Mg2ScNbO6 in R3, Hf substituting for Nb, 1 in 4 | vdW-DF-C09 | net spin moment of the cell 1 μB | largest spin moment on one atom 0.149 μB
ZnCd₅S₄Se₂ in Cm, no. 8, neutral cadmium vacancy defect (site 4 of 5), 24-atom supercell | PBEsol (remark: doubtful: the moment doesn't fit the electron count, so bands are partly filled on this k-mesh) | net spin moment of the cell 0.517 μB | largest spin moment on one atom 0.132 μB
GaZnIrTi in F-43m, no. 216, tin-for-gallium substitution, 1-in-8 replacement | LDA (remark: doubtful) | net spin moment of the cell 0.153 μB | largest spin moment on one atom 0.011 μB
HgC4N2H4Br2 in C2/m, neutral C-on-N antisite, 26-atom cell | r2SCAN+rVV10 | net spin moment of the cell 1 μB | largest spin moment on one atom 0.300 μB
TiPbLa₂O₆ in R3, no. 146, fluorine-for-oxygen substitution (site 1 of 2), 1-in-24 replacement | WC | net spin moment of the cell 1 μB | largest spin moment on one atom 0.432 μB
MgSiO₃ ilmenite, silver-for-silicon substitution, 1-in-8 replacement | r2SCAN+rVV10 | net spin moment of the cell 1 μB | largest spin moment on one atom 0.386 μB
La₃NTe₃ in C2/m, no. 12, phosphorus-for-tellurium substitution (next to 5 La and 1 Te), 8.33% P-doped | r²SCAN | net spin moment of the cell 1 μB | largest spin moment on one atom 0.376 μB
Al₅Cu₅Co₂ in P3m1, no. 156, platinum-for-cobalt substitution (next to 6 Al and 6 Co), 25% Pt-doped | PBEsol (remark: doubtful: two programs disagree under PBEsol) | net spin moment of the cell 0.000 μB | largest spin moment on one atom 0.000 μB
Mg2C in Fm-3m, Co substituting for Mg, 1 in 32 | AM05 | net spin moment of the cell 3 μB | largest spin moment on one atom 1.912 μB
TiVO4 in Pca21, Cr substituting for V, 12.5% Cr | mBEEF | net spin moment of the cell 9 μB | largest spin moment on one atom 2.840 μB
CrLiRbO₄ in P6₃, no. 173, fluorine-for-oxygen substitution (5-fold site), 1-in-24 replacement | r²SCAN | net spin moment of the cell 1 μB | largest spin moment on one atom 0.829 μB
ordered AlP₀.₅Sb₀.₅ in I-42d, no. 122, tin-for-antimony substitution, 1-in-16 replacement | r²SCAN | net spin moment of the cell 1 μB | largest spin moment on one atom 0.164 μB
SiO₂ in P6₃22, no. 182, rhenium-for-silicon substitution, 8.33% Re-doped | TASK | net spin moment of the cell 1 μB
Cu₃P₂O₈ in R3, no. 146, tin-for-phosphorus substitution (site 1 of 2), 1-in-4 replacement | r²SCAN (remark: not the ground state; doubtful) | net spin moment of the cell 5 μB
ordered AlP₀.₂₅As₀.₂₅Sb₀.₅ in R3m, no. 160, germanium-for-aluminum substitution (next to 1 As and 3 P), 1-in-16 replacement | r2SCAN+rVV10 (remark: doubtful: the moment doesn't fit the electron count, so bands are partly filled on this k-mesh) | net spin moment of the cell 0.556 μB | largest spin moment on one atom 0.093 μB
Ga6Al15Si2P19 in P1, far pair | optPBE-vdW (remark: doubtful) | net spin moment of the cell 0.500 μB | largest spin moment on one atom 0.044 μB
K2RuO2F4 in C2/m, Cl substituting for O, 1 in 8 | r²SCAN | net spin moment of the cell 3 μB
SnGe2N4 in I-42d, Bi substituting for Sn, 1 in 4 | PBEsol (remark: doubtful: the moment doesn't fit the electron count, so bands are partly filled on this k-mesh) | net spin moment of the cell 0.778 μB | largest spin moment on one atom 0.121 μB
Rh₃HfB in Pm-3m, no. 221, neutral boron vacancy defect, 35-atom supercell | r²SCAN (remark: doubtful: the moment doesn't fit the electron count, so bands are partly filled on this k-mesh) | net spin moment of the cell 1.5 μB | largest spin moment on one atom 0.095 μB
CrMo₂S₂Se₄ in P3m1, no. 156, arsenic-for-selenium substitution (site 2 of 4), 1-in-16 replacement | r2SCAN+rVV10 (remark: doubtful: the moment doesn't fit the electron count, so bands are partly filled on this k-mesh) | net spin moment of the cell 8.384 μB | largest spin moment on one atom 2.397 μB
NiCoV₂Si₂ in P-4m2, no. 115, neutral cobalt vacancy defect, 24-atom supercell | PBEsol (remark: doubtful) | net spin moment of the cell 0.001 μB
Mn2Cr3AlS8 in R-3m, neutral Mn vacancy, 28-atom cell | PBEsol (remark: doubtful: the moment doesn't fit the electron count, so bands are partly filled on this k-mesh) | net spin moment of the cell 3.221 μB | largest spin moment on one atom 3.814 μB
MgLiKO₂ in C2/m, no. 12, neutral magnesium vacancy defect, 30-atom supercell | PBEsol | net spin moment of the cell 2 μB | largest spin moment on one atom 0.430 μB
cubic Hf₃N₄ in I-43d, no. 220, lithium-for-hafnium substitution, 1-in-12 replacement | PBEsol (remark: doubtful) | net spin moment of the cell 0.144 μB | largest spin moment on one atom 0.010 μB
In4Al2P5Sb in P1, Sn substituting for P (site 4 of 5), 1 in 10 | SOGGA11 (remark: doubtful) | net spin moment of the cell 0.003 μB | largest spin moment on one atom 0.000 μB
In₂PBi in I-42d, no. 122, tin-for-bismuth substitution, 1-in-8 replacement | HSE06 (remark: doubtful) | net spin moment of the cell 0.250 μB | largest spin moment on one atom 0.043 μB
Rb2SrCaAs2 in P-4m2, neutral Sr vacancy, 24-atom cell | r²SCAN | net spin moment of the cell 2 μB | largest spin moment on one atom 0.321 μB
pyrite-type MgO₂, bismuth-for-magnesium substitution, 1-in-16 replacement | r2SCAN+rVV10 | net spin moment of the cell 1 μB | largest spin moment on one atom 0.414 μB
AlNaP₂S₆ in Fdd2, no. 43, neutral sodium interstitial, 40-atom supercell | LDA (remark: doubtful) | net spin moment of the cell 0.093 μB | largest spin moment on one atom 0.005 μB
ordered Sc₀.₁₂₅In₀.₇₅Ga₀.₁₂₅N in Pm, no. 6, neutral nitrogen interstitial, 32-atom supercell | r2SCAN+D3(BJ) | net spin moment of the cell 1 μB | largest spin moment on one atom 0.305 μB
In6GaP3As4 in R3m, Si substituting for As (site 4 of 4), 1 in 16 | LDA (remark: doubtful: the moment doesn't fit the electron count, so bands are partly filled on this k-mesh) | net spin moment of the cell 0.629 μB | largest spin moment on one atom 0.176 μB
gamma-GaSe in R3m, Zr substituting for Ga (site 1 of 2), 1 in 14 | r2SCAN+rVV10 | net spin moment of the cell 1 μB | largest spin moment on one atom 0.482 μB